DFT results

In3GaSe2S2 (P3m1) (+3% biaxial strain in the (0001) plane) was studied in PBE+D3(BJ), where its E(ε) − E(0) equals 12.12 meV per atom and its average in-plane normal stress (+ tensile, − compressive) equals 2.337 GPa. monoclinic RhCu2Al6 (#12) (uniaxial strain ∥ [100]: -1%) was studied in PET-OMat-S (machine-learned potential), where its E(ε) − E(0) equals 0.621 meV per atom and its uniaxial normal stress (compression negative) equals -1.208 GPa. orthorhombic Hf2VCN2 (#44) (ε_biax = -4.5% in the (010) plane) was studied in PET-OMAD-S (machine-learned potential) (remark: not the ground state), where its E(ε) − E(0) equals 95.88 meV per atom and its average in-plane normal stress (+ tensile, − compressive) equals -35.96 GPa. triclinic ordered Sn0.25Si0.25Ge0.5O2 (#2) (+1% biaxial (001) strain at constant perpendicular cell length) was studied in SevenNet-0 (machine-learned potential), where its E(ε) − E(0) equals 2.869 meV per atom and its average in-plane normal stress (+ tensile, − compressive) equals 4.490 GPa.